Ru(cymene)(chd) adsorbed on Ru(0001) precovered with 5.7 CO per nm², 1.59 nm² cell, chd: 1,3-cyclohexadiene, cymene: p-cymene; rev-vdW-DF2; sum of net atomic Bader charges over the adsorbate: 0.22 e; ΔΦ<sub>ads</sub>: -1.46 eV; maximum harmonic vibrational wavenumber of the adsorbate: 3098 1/cm
HCO adsorbed on Ir(111) precovered with 3.9 CO per nm², 1.03 nm² cell; rev-vdW-DF2; sum of net atomic Bader charges over the adsorbate: -0.25 e; ΔΦ<sub>ads</sub>: -0.18 eV; maximum harmonic vibrational wavenumber of the adsorbate: 2897 1/cm
(CH3)3CNH2 adsorbed on Mo(110) precovered with 10.7 O per nm², 1.12 nm² cell; rev-vdW-DF2 (remark: the layer has a lower arrangement that the search missed); sum of net atomic Bader charges over the adsorbate: 0.17 e; ΔΦ<sub>ads</sub>: -1.16 eV; maximum harmonic vibrational wavenumber of the adsorbate: 3332 1/cm
RhCl(CO)2 adsorbed on Rh(211) precovered with 7.5 CO per nm², 1.07 nm² cell; rev-vdW-DF2; sum of net atomic Bader charges over the adsorbate: -0.23 e; ΔΦ<sub>ads</sub>: 0.24 eV; maximum harmonic vibrational wavenumber of the adsorbate: 2035 1/cm